Computed values

formula  space group  system  theory  remark  result
cubic NbC  Fm-3m, #225  Si_C center  r2SCAN meta-GGA  -  Bader charge of Si -0.91 e; magnetic moment of Si 0 μB; relaxation volume 10.9 Å³; shortest Si-Nb distance 2.42 Å
surface decomposition of N(CH3)3* to CH3N(CH2)CH3* + H* on the Al termination of Ni2Al3(10-11)  -  -  harmonic transition-state theory on rev-vdW-DF2  this method missed its lab check on barriers  log10 of the forward rate constant in s⁻¹ (200 °C) 1.5; log10 of the forward rate constant in s⁻¹ (300 °C) 3.4; log10 of the forward rate constant in s⁻¹ (400 °C) 4.8; log10 of the backward rate constant in s⁻¹ (300 °C, per site at unit coverages) -2.5; log10 of the reaction probability per collision from the gas (300 °C) -4.5
cadmium-doped ZnO, hexagonal BN-like polymorph with planarity enforced, 8.33% cation-site doping  -  epitaxially strained to the (0001) plane of the wurtzite phase at 0% biaxial strain, single Zn44Cd4O48 SQS  DFT (PBEsol)  not checked against measurements  energy relative to the wurtzite film 241.4 meV per formula unit
orthorhombic TiSi  Pnma, #62  Co_Si center, element-rich limits at μ_i = μ_i(pure element) or where a vacancy formation energy reaches zero, other compounds neglected  RPBE on r2SCAN geometries  not checked against measurements  solution energy (Ti-rich, Co from bulk Co) -0.45 eV; solution energy (Si-rich, Co from bulk Co) 1.03 eV
amorphous oxide of In and Ga in the atomic ratio 1:5  -  O atom (bonded to 3 Ga; 2.75 Å from the defect) (the higher in shift of 2 such) at an O vacancy with one H 3.2 Å away (charge -1; as H on metal; the missing O was bonded to 3 Ga; the metals nearest to the vacant site are Ga at 1.6 Å, In at 1.8 Å, Ga at 2.1 Å, Ga at 3.1 Å and Ga at 3.4 Å)  r2SCAN meta-GGA  not checked against measurements; a learned potential made the glass; metals trap two of the electrons, and in HSE06 such forms are almost never as stable as charge +1; without the cell's charged background, about 0.2 eV higher per unit of positive charge; with the core hole its sign may differ  initial-state O 1s binding-energy shift (relative to its element's mean in the defect-free film) 0.11 eV; initial-state O 1s binding-energy shift (relative to the same atom without the defect) 0.27 eV
α-cristobalite SiO2(101) surface with 4.9 single silanol groups per nm²  -  band of the rock of CH3 bonded to C (mixed with the rock of CH2 bonded to C and O; the highest in wavenumber of 3 such; one mode per cell) at the reacting site after the step O-H* + SiMe3(OEt) → O-SiMe2(OEt)* + CH4, supercell cross-section 1.6 nm²  DFT (PBEsol)  not checked against measurements; the product may have lower forms  infrared intensity (per cell, field normal to the surface) 0.0 km/mol
cubic CoSi  P213, #198  B_i center, most stable position, B coordination: 3 Si + 4 Co  r2SCAN meta-GGA  rough, from a coarse k-mesh  relaxation volume 8.1 Å³
HfZrO4  Pc  Rh on Hf's site, net spin 2 μB at charge +1 and 1 μB at charge 0  HISS  the host also self-traps holes; from an extrapolated curve; such barriers missed their lab check, and real ones can be far lower  classical capture barrier from the configuration-coordinate curves (hole capture at charge 0) 0.02 eV